Computed values

We ran scalar-relativistic MP2 on an isolated pair of neutral Na and Co atoms (lowest electronic state found, relative to the separate atoms) (remark: not checked against measurements; less sure, as one determinant describes the pair poorly) and found that its E_int at R = 0.3 Å is 2451.2 eV.

When an isolated K⁰–W⁰ atom pair (ΔE = E_pair − ΣE_atom, lowest electronic state identified) is calculated with scalar-relativistic MP2 (remark: not checked against measurements; lacks spin-orbit coupling, which matters here), the E_int at R = 1 Å is 142.1 eV, the E_int at R = 1.1 Å is 91.95 eV, the E_int at R = 1.2 Å is 60.73 eV, the E_int at R = 1.3 Å is 40.51 eV, the E_int at R = 1.4 Å is 27.26 eV and the E_int at R = 1.5 Å is 18.28 eV.

When an isolated Li⁰–Tc⁰ atom pair (ΔE = E_pair − ΣE_atom, lowest electronic state identified) is calculated with scalar-relativistic MP2 (remark: not checked against measurements), the E_int at R = 0.35 Å is 798.0 eV, the E_int at R = 0.4 Å is 565.1 eV, the E_int at R = 0.45 Å is 406.9 eV, the E_int at R = 0.5 Å is 298.7 eV, the E_int at R = 0.6 Å is 170.0 eV and the E_int at R = 0.7 Å is 102.5 eV.

We ran scalar-relativistic PBE0 on an isolated He⁰–Te⁰ atom pair (ΔE = E_pair − ΣE_atom, lowest electronic state identified) (remark: not checked against measurements) and found that its E_int at R = 2.4 Å is 0.320 eV, its E_int at R = 2.6 Å is 0.165 eV, its E_int at R = 2.8 Å is 0.083 eV and its E_int at R = 3 Å is 0.039 eV.

When an isolated Cr⁰–Tl⁰ atom pair (ΔE = E_pair − ΣE_atom, lowest electronic state identified) is calculated with scalar-relativistic Hartree-Fock (remark: not checked against measurements; lacks spin-orbit coupling, which matters here), the E_int at R = 1.6 Å is 19.07 eV, the E_int at R = 1.8 Å is 8.993 eV, the E_int at R = 2 Å is 4.172 eV, the E_int at R = 2.2 Å is 1.838 eV, the E_int at R = 2.4 Å is 0.726 eV and the E_int at R = 2.6 Å is 0.217 eV.

When an isolated Mn⁰–Ir⁰ atom pair (ΔE = E_pair − ΣE_atom, lowest electronic state identified) is calculated with scalar-relativistic Hartree-Fock (remark: not checked against measurements), the E_int at R = 0.7 Å is 716.6 eV, the E_int at R = 0.8 Å is 405.1 eV and the E_int at R = 0.9 Å is 237.8 eV.

When an isolated P⁰–Pt⁰ atom pair (ΔE = E_pair − ΣE_atom, lowest electronic state identified) is calculated with scalar-relativistic r²SCAN (remark: not checked against measurements), the E_int at R = 0.6 Å is 914.0 eV, the E_int at R = 0.7 Å is 541.0 eV, the E_int at R = 0.8 Å is 330.6 eV and the E_int at R = 0.9 Å is 202.6 eV.

When an isolated Na⁰–Mn⁰ atom pair (ΔE = E_pair − ΣE_atom, lowest electronic state identified) is calculated with scalar-relativistic ωB97M-V (remark: not checked against measurements), the E_int at R = 2.8 Å is 0.016 eV.

When an isolated Cl⁰–Cd⁰ atom pair (ΔE = E_pair − ΣE_atom, lowest electronic state identified) is calculated with scalar-relativistic Hartree-Fock (remark: not checked against measurements), the E_int at R = 0.25 Å is 8647.9 eV, the E_int at R = 0.3 Å is 5776.3 eV, the E_int at R = 0.35 Å is 3974.0 eV, the E_int at R = 0.4 Å is 2778.7 eV, the E_int at R = 0.5 Å is 1486.3 eV and the E_int at R = 0.6 Å is 872.8 eV.

When an isolated Zn⁰–Pt⁰ atom pair (ΔE = E_pair − ΣE_atom, lowest electronic state identified) is calculated with scalar-relativistic Hartree-Fock (remark: not checked against measurements), the E_int at R = 0.35 Å is 8142.1 eV, the E_int at R = 0.4 Å is 5539.5 eV, the E_int at R = 0.45 Å is 3902.0 eV, the E_int at R = 0.5 Å is 2807.0 eV, the E_int at R = 0.6 Å is 1472.8 eV and the E_int at R = 0.7 Å is 805.6 eV.

We ran scalar-relativistic PBE0 on an isolated Sn⁰–Tl⁰ atom pair (ΔE = E_pair − ΣE_atom, lowest electronic state identified) (remark: not checked against measurements; lacks spin-orbit coupling, which matters here) and found that its E_int at R = 1.2 Å is 145.1 eV, its E_int at R = 1.3 Å is 93.78 eV, its E_int at R = 1.4 Å is 60.81 eV, its E_int at R = 1.5 Å is 39.53 eV, its E_int at R = 1.6 Å is 25.65 eV and its E_int at R = 1.8 Å is 10.46 eV.

We ran scalar-relativistic ωB97M-V on an isolated V⁰–W⁰ atom pair (ΔE = E_pair − ΣE_atom, lowest electronic state identified) (remark: not checked against measurements) and found that its E_int at R = 0.7 Å is 650.6 eV, its E_int at R = 0.8 Å is 366.1 eV and its E_int at R = 0.9 Å is 209.5 eV.

We ran scalar-relativistic PBE0 on an isolated Zn⁰–Tl⁰ atom pair (ΔE = E_pair − ΣE_atom, lowest electronic state identified) (remark: not checked against measurements) and found that its E_int at R = 0.35 Å is 8459.0 eV, its E_int at R = 0.4 Å is 5802.5 eV, its E_int at R = 0.45 Å is 4105.4 eV, its E_int at R = 0.5 Å is 2948.0 eV, its E_int at R = 0.6 Å is 1552.7 eV and its E_int at R = 0.7 Å is 869.3 eV.

When an isolated Cs⁰–Pt⁰ atom pair (ΔE = E_pair − ΣE_atom, lowest electronic state identified) is calculated with scalar-relativistic CCSD(T) (remark: not checked against measurements; less sure, as one determinant describes the pair poorly), the E_int at R = 0.8 Å is 888.7 eV and the E_int at R = 0.9 Å is 555.5 eV.

When an isolated pair of neutral Kr and Sn atoms (lowest electronic state found, relative to the separate atoms) is calculated with scalar-relativistic MP2 (remark: not checked against measurements), the E_int at R = 2.6 Å is 0.494 eV, the E_int at R = 2.8 Å is 0.163 eV, the E_int at R = 3 Å is 0.013 eV and the E_int at R = 3.25 Å is -0.055 eV.

When an isolated pair of neutral Sc and Ba atoms (lowest electronic state found, relative to the separate atoms) is calculated with scalar-relativistic r²SCAN (remark: not checked against measurements), the E_int at R = 0.6 Å is 1066.3 eV, the E_int at R = 0.7 Å is 633.7 eV, the E_int at R = 0.8 Å is 404.0 eV, the E_int at R = 0.9 Å is 269.7 eV, the E_int at R = 1 Å is 181.9 eV and the E_int at R = 1.1 Å is 121.2 eV.

When an isolated Co⁰–Kr⁰ atom pair (ΔE = E_pair − ΣE_atom, lowest electronic state identified) is calculated with scalar-relativistic PBE0 (remark: not checked against measurements), the E_int at R = 0.6 Å is 877.8 eV, the E_int at R = 0.7 Å is 514.7 eV, the E_int at R = 0.8 Å is 299.8 eV, the E_int at R = 0.9 Å is 176.3 eV, the E_int at R = 1 Å is 108.4 eV and the E_int at R = 1.1 Å is 68.49 eV.

When an isolated Li⁰–Hf⁰ atom pair (ΔE = E_pair − ΣE_atom, lowest electronic state identified) is calculated with scalar-relativistic Hartree-Fock (remark: not checked against measurements), the E_int at R = 0.125 Å is 9115.0 eV, the E_int at R = 0.15 Å is 6515.5 eV, the E_int at R = 0.2 Å is 3605.4 eV, the E_int at R = 0.25 Å is 2177.3 eV, the E_int at R = 0.3 Å is 1413.8 eV and the E_int at R = 0.35 Å is 965.7 eV.

We ran scalar-relativistic r²SCAN on an isolated Ti⁰–Ga⁰ atom pair (ΔE = E_pair − ΣE_atom, lowest electronic state identified) (remark: not checked against measurements) and found that its E_int at R = 0.6 Å is 631.2 eV, its E_int at R = 0.7 Å is 368.2 eV and its E_int at R = 0.8 Å is 229.4 eV.

We ran scalar-relativistic LDA on an isolated Cu⁰–Hg⁰ atom pair (ΔE = E_pair − ΣE_atom, lowest electronic state identified) (remark: not checked against measurements) and found that its E_int at R = 0.8 Å is 478.3 eV, its E_int at R = 0.9 Å is 292.9 eV, its E_int at R = 1 Å is 184.2 eV, its E_int at R = 1.1 Å is 117.3 eV, its E_int at R = 1.2 Å is 74.94 eV and its E_int at R = 1.3 Å is 47.61 eV.

We ran scalar-relativistic CCSD(T) on an isolated Ca⁰–Lu⁰ atom pair (ΔE = E_pair − ΣE_atom, lowest electronic state identified) (remark: not checked against measurements) and found that its E_int at R = 0.45 Å is 2597.2 eV, its E_int at R = 0.5 Å is 1848.1 eV, its E_int at R = 0.6 Å is 1007.3 eV, its E_int at R = 0.7 Å is 590.0 eV, its E_int at R = 0.8 Å is 355.6 eV and its E_int at R = 0.9 Å is 219.6 eV.

We ran scalar-relativistic Hartree-Fock on an isolated pair of neutral Si and V atoms (lowest electronic state found, relative to the separate atoms) (remark: not checked against measurements) and found that its E_int at R = 0.45 Å is 943.7 eV, its E_int at R = 0.5 Å is 702.8 eV, its E_int at R = 0.6 Å is 422.0 eV, its E_int at R = 0.7 Å is 272.0 eV, its E_int at R = 0.8 Å is 177.2 eV and its E_int at R = 0.9 Å is 112.1 eV.

We ran scalar-relativistic r²SCAN on an isolated Lu⁰–Os⁰ atom pair (ΔE = E_pair − ΣE_atom, lowest electronic state identified) (remark: not checked against measurements; lacks spin-orbit coupling, which matters here) and found that its E_int at R = 1.1 Å is 153.5 eV, its E_int at R = 1.2 Å is 91.22 eV, its E_int at R = 1.3 Å is 53.43 eV, its E_int at R = 1.4 Å is 30.26 eV, its E_int at R = 1.5 Å is 16.11 eV and its E_int at R = 1.6 Å is 7.610 eV.

When an isolated Mn⁰–Ni⁰ atom pair (ΔE = E_pair − ΣE_atom, lowest electronic state identified) is calculated with scalar-relativistic LDA (remark: not checked against measurements), the E_int at R = 0.6 Å is 577.9 eV, the E_int at R = 0.7 Å is 316.7 eV, the E_int at R = 0.8 Å is 182.6 eV, the E_int at R = 0.9 Å is 106.5 eV, the E_int at R = 1 Å is 61.57 eV and the E_int at R = 1.1 Å is 35.25 eV.